DFT results

According to HSE, ZrVB4 (space group P6/mmm) has a DOS near EF (about ±0.4 eV) of 0.262 states/eV per atom.

At the HSEsol+SOC level, the (110) surface of Zr2Pt2GaBi (space group I-42d) (11.2 Å film) shows an electron affinity χ of 3.96 eV.

According to r²SCAN, ReOCl4 (space group I4) has a largest single-site spin moment (m_max) of 0.384 μB.

At the r²SCAN level, Hf4CoBi2 (space group I4/mcm) shows a lattice constant a of 11.02 Å, a c of 5.155 Å, a ρ of 12.64 g/cm^3, an average nearest-neighbour interatomic distance of 2.758 Å and a shortest interatomic distance of 2.577 Å.